DFT results

We ran SevenNet-0 (machine-learned potential) on Mg3CdZn2Te6 (Pm, #6) and found that its bulk modulus is 36 GPa. When ordered Cd0.5Zn0.5Se (P63mc, #186) ((0001) in-plane biaxial strain of +3%, no out-of-plane cell relaxation) is calculated with DFT-PBEsol (remark: without LO-TO splitting), the highest zone-center phonon frequency is 218 cm⁻¹.